First-principles data

PdCu14Zn (space group Amm2) | r²SCAN | average volume of palladium atoms by Bader partitioning 15.5 Å^3 | average volume of copper atoms by Bader partitioning 11.6 Å^3 | average volume of zinc atoms by Bader partitioning 11.2 Å^3
PrPd2Ga (space group Pnma) | r²SCAN | average volume of praseodymium atoms by Bader partitioning 20.1 Å^3 | average volume of palladium atoms by Bader partitioning 21.2 Å^3 | average volume of gallium atoms by Bader partitioning 15.1 Å^3
Hf2NiRhCu2Al2 (space group P-4m2, no. 115) | r²SCAN | average volume of hafnium atoms by Bader partitioning 13.1 Å^3 | average volume of nickel atoms by Bader partitioning 18.0 Å^3 | average volume of rhodium atoms by Bader partitioning 23.0 Å^3 | average volume of copper atoms by Bader partitioning 15.7 Å^3 | average volume of aluminum atoms by Bader partitioning 9.4 Å^3
C13H14BrNO3 (space group C2, no. 5) | r²SCAN+rVV10 | average volume of carbon atoms by Bader partitioning 8.9 Å^3 | average volume of hydrogen atoms by Bader partitioning 6.4 Å^3 | average volume of oxygen atoms by Bader partitioning 15.1 Å^3 | average volume of nitrogen atoms by Bader partitioning 10.4 Å^3 | average volume of bromine atoms by Bader partitioning 36.2 Å^3
Ba3BiZr2O9 (space group P-3m1, no. 164) | r²SCAN | average volume of barium atoms by Bader partitioning 23.3 Å^3 | average volume of bismuth atoms by Bader partitioning 14.2 Å^3 | average volume of zirconium atoms by Bader partitioning 9.9 Å^3 | average volume of oxygen atoms by Bader partitioning 14.3 Å^3
Cs4InSbBr12 (space group P4/mmm, no. 123) | r²SCAN+rVV10 | average volume of cesium atoms by Bader partitioning 37.0 Å^3 | average volume of indium atoms by Bader partitioning 15.1 Å^3 | average volume of antimony atoms by Bader partitioning 15.2 Å^3 | average volume of bromine atoms by Bader partitioning 37.0 Å^3
CsRb2HgF5 (space group I4/mcm) | r²SCAN | average volume of cesium atoms by Bader partitioning 35.3 Å^3 | average volume of rubidium atoms by Bader partitioning 24.6 Å^3 | average volume of mercury atoms by Bader partitioning 22.1 Å^3 | average volume of fluorine atoms by Bader partitioning 17.1 Å^3
BaYGaS4 (space group P21/m) | r²SCAN+rVV10 | average volume of barium atoms by Bader partitioning 26.7 Å^3 | average volume of yttrium atoms by Bader partitioning 15.0 Å^3 | average volume of gallium atoms by Bader partitioning 11.3 Å^3 | average volume of sulfur atoms by Bader partitioning 29.6 Å^3
NiP3O9 (space group Pccn) | r²SCAN+U | average volume of nickel atoms by Bader partitioning 7.4 Å^3 | average volume of phosphorus atoms by Bader partitioning 2.8 Å^3 | average volume of oxygen atoms by Bader partitioning 15.3 Å^3
KAgHfF6 (space group P312) | r²SCAN | average volume of potassium atoms by Bader partitioning 20.8 Å^3 | average volume of silver atoms by Bader partitioning 21.5 Å^3 | average volume of hafnium atoms by Bader partitioning 9.7 Å^3 | average volume of fluorine atoms by Bader partitioning 17.5 Å^3
LiLa2Ge4Si2 (space group Cmmm, no. 65) | r²SCAN | average volume of lithium atoms by Bader partitioning 2.7 Å^3 | average volume of lanthanum atoms by Bader partitioning 22.6 Å^3 | average volume of germanium atoms by Bader partitioning 23.4 Å^3 | average volume of silicon atoms by Bader partitioning 25.8 Å^3
Y4RhTe3 (space group P2/c) | r²SCAN+rVV10 | average volume of yttrium atoms by Bader partitioning 16.9 Å^3 | average volume of rhodium atoms by Bader partitioning 35.6 Å^3 | average volume of tellurium atoms by Bader partitioning 41.2 Å^3